Calculated properties

| formula | system | method | remark | EB(Al 2p3/2) (adsorbate-free surface E_vac = 0, calibrated to one experimental line) [eV] |
|---|---|---|---|---|
| AlN(0001) with 3/4 ML of F (1 ML = one per top-layer Al atom) | surface Al atom (bonded to F and 3 N; 1.7 Å below the adsorbate-free surface's top heavy atom) beside intact adsorbed EtSH, adsorbed at an areal density of 1.00/nm² | PBEsol ΔSCF on r2SCAN+rVV10 geometries | its lab check passed, but had no case like this; the slab has an unscreened polarization field; the slab's own field lowers the top's lines by roughly 0.55 eV against the substrate's; its calibration, in a metal, may not carry over; a bond of the surface opens | 79.48 |
| hydroxyl-terminated alpha-Al2O3(1-102) with 4.1 terminal and 4.1 bridging OH groups per square nanometer | surface Al atom (bonded to 5 O, and to S of the adsorbate; 1.6 Å below the adsorbate-free surface's top heavy atom) beside intact adsorbed EtSH, adsorbed at an areal density of 0.82/nm² | PBEsol ΔSCF on r2SCAN+rVV10 geometries | its lab check passed, but had no case like this; its calibration, in a metal, may not carry over; at best metastable, as a reacted form is lower | 78.77 |